Simulation summary

1. NaCl-type GdS: r²SCAN (remark: not the ground state) density of states within about 0.2 eV of the Fermi level 0.509 states/eV per atom, mean Fermi velocity 7.643 10⁵ m/s, spin polarisation near the Fermi level -19.40 %, largest spin moment on one atom 6.954 μB
2. B1 NZr(001), 11.4 Å film: WC density of states within about 0.2 eV of the Fermi level 0.325 states/eV per atom
3. 4H hexagonal Ag(10-10), 9.9 Å film: SCC-DFTB (tight binding) density of states within about 0.2 eV of the Fermi level 0.358 states/eV per atom
4. W2Mo in Cmme, (110) surface, 5.1 Å film: DFT-LDA density of states within about 0.2 eV of the Fermi level 1.063 states/eV per atom